{"compound": "SnAuCo₂", "space_group": "P4/mmm, #123", "method": "DFT (PBEsol)", "density of states within about 0.2 eV of the Fermi level [states/eV per atom]": 0.802, "mean Fermi velocity [10⁵ m/s]": 2.046, "spin polarisation near the Fermi level [%]": -64.21, "shear modulus (Hill average) [GPa]": 76.52, "Young's modulus (Hill average) [GPa]": 201.8, "elastic constant C11 [GPa]": 292.2}
{"compound": "Ga₂Ag₂ScSr", "space_group": "P-3m1, #164", "system": "[0001] axis strained uniaxially by +2.25%", "method": "DFT (PBEsol)", "density of states within about 0.2 eV of the Fermi level [states/eV per atom]": 0.535, "energy relative to the unstrained cell [meV/atom]": 2.847, "uniaxial stress, positive in tension [GPa]": 1.857}
{"compound": "Cu₄NbMg", "space_group": "F-43m, #216", "system": "same cell size and shape as MgHfCu₄", "method": "DFT (PBEsol)", "density of states within about 0.2 eV of the Fermi level [states/eV per atom]": 0.847}
{"compound": "Co₆Rh", "space_group": "C2/m, #12", "method": "r2SCAN meta-GGA", "density of states within about 0.2 eV of the Fermi level [states/eV per atom]": 0.773, "spin polarisation near the Fermi level [%]": -60.70, "largest spin moment on one atom [μB]": 1.947}
{"compound": "IrCrTe", "space_group": "Cmcm, #63", "system": "6 GPa", "method": "HSE06+D3(BJ)", "density of states within about 0.2 eV of the Fermi level [states/eV per atom]": 0.258}
{"compound": "B27 titanium monosilicide", "method": "SCAN", "density of states within about 0.2 eV of the Fermi level [states/eV per atom]": 0.277}
{"compound": "Zr2MnCd", "space_group": "P4/mmm", "system": "at 7.5 GPa", "method": "r2SCAN meta-GGA", "density of states within about 0.2 eV of the Fermi level [states/eV per atom]": 0.802, "mean Fermi velocity [10⁵ m/s]": 3.154}
{"compound": "La2Ni2Au", "space_group": "Cmmm", "system": "-1.6% biaxial strain in the (001) plane", "method": "DFT (PBEsol)", "density of states within about 0.2 eV of the Fermi level [states/eV per atom]": 0.761, "energy relative to the unstrained cell [meV/atom]": 4.103, "mean in-plane stress, positive in tension [GPa]": -2.039}
{"compound": "bcc tantalum", "method": "HSE06 hybrid DFT", "density of states within about 0.2 eV of the Fermi level [states/eV per atom]": 1.022, "mean Fermi velocity [10⁵ m/s]": 7.443}
{"compound": "Sn₃Gd", "space_group": "Pm-3m, #221", "method": "DFT (PBEsol)", "remark": "not the ground state", "density of states within about 0.2 eV of the Fermi level [states/eV per atom]": 0.710, "mean Fermi velocity [10⁵ m/s]": 5.475, "shear modulus (Hill average) [GPa]": 23.26, "Young's modulus (Hill average) [GPa]": 62.25, "elastic constant C11 [GPa]": 80.80, "elastic constant C12 [GPa]": 55.68}
{"compound": "YCo2B2", "space_group": "Fddd", "method": "HISS+SOC", "density of states within about 0.2 eV of the Fermi level [states/eV per atom]": 0.278}
{"compound": "Au₅PtRuFe", "space_group": "Pmm2, #25", "method": "HSE06 hybrid DFT", "density of states within about 0.2 eV of the Fermi level [states/eV per atom]": 0.317, "spin polarisation near the Fermi level [%]": -33.70, "largest spin moment on one atom [μB]": 3.619}
{"compound": "Mo₃V", "space_group": "Fm-3m, #225", "method": "SG4", "density of states within about 0.2 eV of the Fermi level [states/eV per atom]": 0.526, "mean Fermi velocity [10⁵ m/s]": 6.489, "shear modulus (Hill average) [GPa]": 113.4, "Young's modulus (Hill average) [GPa]": 297.4, "elastic constant C11 [GPa]": 467.0, "elastic constant C12 [GPa]": 161.2}
{"compound": "CuHfSiAs", "space_group": "P4/nmm, #129", "system": "shear strain of +0.75% between the [001] and [100] directions", "method": "DFT (PBEsol)", "density of states within about 0.2 eV of the Fermi level [states/eV per atom]": 0.177, "energy relative to the unstrained cell [meV/atom]": 0.221, "shear stress [GPa]": 0.618}
{"compound": "NiCoRhV", "space_group": "Pmmm, #47", "system": "same cell size and shape as VRhCoPt", "method": "r2SCAN meta-GGA", "remark": "doubtful", "density of states within about 0.2 eV of the Fermi level [states/eV per atom]": 0.616, "mean Fermi velocity [10⁵ m/s]": 3.048, "spin polarisation near the Fermi level [%]": -86.95, "largest spin moment on one atom [μB]": 1.771}
{"compound": "Hf2Ti2N", "space_group": "Cmmm", "method": "SG4", "density of states within about 0.2 eV of the Fermi level [states/eV per atom]": 0.700, "shear modulus (Hill average) [GPa]": 42.84, "Young's modulus (Hill average) [GPa]": 117.4, "Poisson's ratio (Hill average)": 0.370, "longitudinal speed of sound in a polycrystal [km/s]": 4.663, "transverse speed of sound in a polycrystal [km/s]": 2.116}
{"compound": "TiCo4Cu", "space_group": "F-43m", "method": "mBEEF", "remark": "doubtful", "density of states within about 0.2 eV of the Fermi level [states/eV per atom]": 0.914, "spin polarisation near the Fermi level [%]": -63.96, "largest spin moment on one atom [μB]": 1.620}
{"compound": "PbSiGe₆", "space_group": "I-4, #82", "system": "-0.75% biaxial strain parallel to (110)", "method": "GFN1-xTB (tight binding)", "density of states within about 0.2 eV of the Fermi level [states/eV per atom]": 0.041, "energy relative to the unstrained cell [meV/atom]": 1.077, "mean in-plane stress, positive in tension [GPa]": -0.869}
{"compound": "VTiZrN₃", "space_group": "P3m1, #156", "system": "-4.5% biaxial strain parallel to (11-20), zero out-of-plane strain", "method": "r2SCAN meta-GGA", "density of states within about 0.2 eV of the Fermi level [states/eV per atom]": 0.463, "energy relative to the unstrained cell [meV/atom]": 99.14, "mean in-plane stress, positive in tension [GPa]": -38.34}
{"compound": "Ni5Li2Sn", "space_group": "I4/mmm", "method": "DFT (PBEsol)", "density of states within about 0.2 eV of the Fermi level [states/eV per atom]": 0.574, "shear modulus (Hill average) [GPa]": 37.62, "Young's modulus (Hill average) [GPa]": 101.9, "elastic constant C11 [GPa]": 212.2, "elastic constant C12 [GPa]": 16.89, "elastic constant C13 [GPa]": 118.2}
{"compound": "Al4Ni3Ag", "space_group": "P-4m2", "method": "HSE06 hybrid DFT", "density of states within about 0.2 eV of the Fermi level [states/eV per atom]": 0.233}
{"compound": "Ni₇Fe₂", "space_group": "P-62m, #189", "system": "-1.2% biaxial strain parallel to (10-10)", "method": "DFT (PBEsol)", "density of states within about 0.2 eV of the Fermi level [states/eV per atom]": 0.916, "spin polarisation near the Fermi level [%]": -56.44, "largest spin moment on one atom [μB]": 2.602, "energy relative to the unstrained cell [meV/atom]": 3.980, "mean in-plane stress, positive in tension [GPa]": -5.021}
{"compound": "rhenium ditelluride", "space_group": "P-6m2, #187", "method": "HSE06 hybrid DFT", "density of states within about 0.2 eV of the Fermi level [states/eV per atom]": 0.297}
{"compound": "Pd₃IrY₂", "space_group": "R-3m, #166", "method": "r2SCAN+SOC", "density of states within about 0.2 eV of the Fermi level [states/eV per atom]": 0.753}
{"compound": "AlGa₃BSb₅", "space_group": "R3m, #160", "system": "+3% biaxial strain parallel to (0001), zero out-of-plane strain", "method": "HSE06 hybrid DFT", "density of states within about 0.2 eV of the Fermi level [states/eV per atom]": 0.037, "energy relative to the unstrained cell [meV/atom]": 20.02, "mean in-plane stress, positive in tension [GPa]": 3.729}
{"compound": "MoNbTa₄", "space_group": "Amm2, #38", "method": "DFT-LDA", "density of states within about 0.2 eV of the Fermi level [states/eV per atom]": 1.171}
{"compound": "Ni₇Mn", "space_group": "Im-3m, #229", "system": "same cell size and shape as MnFe₇", "method": "DFT (PBEsol)", "density of states within about 0.2 eV of the Fermi level [states/eV per atom]": 1.534, "spin polarisation near the Fermi level [%]": -48.36, "largest spin moment on one atom [μB]": 3.246}
{"compound": "Au₃Co₂Ti₃", "space_group": "P-62m, #189", "system": "shear strain of +3.38% between the [11-20] and [0001] directions", "method": "r2SCAN meta-GGA", "density of states within about 0.2 eV of the Fermi level [states/eV per atom]": 0.690, "energy relative to the unstrained cell [meV/atom]": 3.226, "shear stress [GPa]": 2.051}
{"compound": "PdBaSb₂", "space_group": "Cmcm, #63", "method": "DFT (PBEsol)", "remark": "doubtful", "density of states within about 0.2 eV of the Fermi level [states/eV per atom]": 0.308}
{"compound": "UGeSe", "space_group": "I4/mmm", "system": "+1.5% uniaxial strain along [001], other dimensions held", "method": "HSE06 hybrid DFT", "density of states within about 0.2 eV of the Fermi level [states/eV per atom]": 0.177, "spin polarisation near the Fermi level [%]": 7.86, "largest spin moment on one atom [μB]": 1.954, "experiment": "unstrained UGeSe (UGeTe type, I4/mmm): ordered moment 0.3 μB (for U)"}
{"compound": "CoRhMnSi", "space_group": "F-43m, #216", "system": "-2% biaxial strain parallel to (001)", "method": "HSE12", "density of states within about 0.2 eV of the Fermi level [states/eV per atom]": 0.209, "spin polarisation near the Fermi level [%]": 56.57, "largest spin moment on one atom [μB]": 3.845}
{"compound": "Sc₄SeS₂", "space_group": "R-3m, #166", "method": "r2SCAN+rVV10", "density of states within about 0.2 eV of the Fermi level [states/eV per atom]": 0.511, "shear modulus (Hill average) [GPa]": 46.89, "Young's modulus (Hill average) [GPa]": 119.7, "elastic constant C11 [GPa]": 164.1, "elastic constant C12 [GPa]": 36.89, "elastic constant C13 [GPa]": 61.78}